Simulation summary

hydroxylated (001) surface of monoclinic ZrO2 with 7.5 bridging OH groups per nm², N atom (in C8H24N4Ta; bonded to 2 C and Ta; one of 2 alike) of the adsorbed product of the step O-H* + Ta(NMe2)5 → O-Ta(NMe2)4* + HNMe2, coverage 0.93 per nm² by r2SCAN+rVV10 (remark: the product may have lower forms) => distance from N to its nearest bonded C neighbour 1.45 Å, longest N-C bond distance 1.46 Å, bonded N–Ta distance 2.03 Å, vertical distance above the highest heavy atom of the adsorbate-free surface 3.2 Å